Simulation summary

Sb2Te3 (diantimony tritelluride), freestanding sheet, both in-plane lattice constants changed by -1.5% | PBE+D3(BJ) | electron affinity: 3.87 eV
TlBr (thallium monobromide), freestanding sheet | r2SCAN | electron affinity: 2.04 eV
Bi2SeTe2, sheet, -2% uniaxial strain in its plane, at right angles to a shortest lattice vector | HSE06@PBE (remark: doubtful) | electron affinity: 4.63 eV
Bi1 Sb1 Te3, freestanding sheet, both in-plane lattice constants changed by +1.5% | WC | electron affinity: 4.63 eV
ordered W0.5Mo0.5Se2, freestanding sheet, uniaxial strain of +2.4% in the sheet plane, transverse to the shortest primitive vector | PBE | electron affinity: 3.65 eV
TiS2 (titanium disulphide), freestanding sheet | PBE+rVV10L | electron affinity: 6.05 eV
ordered In0.5Ga0.5Se, freestanding sheet | r2SCAN (remark: doubtful) | electron affinity: 4.37 eV
ordered Ge0.5Sn0.5S2, freestanding sheet | PBE | electron affinity: 5.57 eV
Ge1 S1 Se1, freestanding sheet | HSE06 (remark: doubtful) | electron affinity: 5.75 eV
Bi3SbTe6, sheet, +3.2% biaxial strain in its plane | MS2 | electron affinity: 4.84 eV
Ge2SSe, sheet, +1.5% biaxial strain in its plane | HSE06 | electron affinity: 3.16 eV
S1 Se1 Zr1, freestanding sheet | r2SCAN (remark: doubtful) | electron affinity: 5.08 eV
MoO3, sheet, +1.2% biaxial strain in its plane | PBE | electron affinity: 6.69 eV
Bi3 Ge2 Sb1 Te8, freestanding sheet, both in-plane lattice constants changed by -1.5% | PBE | electron affinity: 3.90 eV
Ga2 In2 S1 Se3, freestanding sheet, both in-plane lattice constants changed by +4.8% | PW91 (remark: doubtful) | electron affinity: 5.07 eV
GeSe, sheet, +1.5% biaxial strain in its plane | PBE | electron affinity: 3.77 eV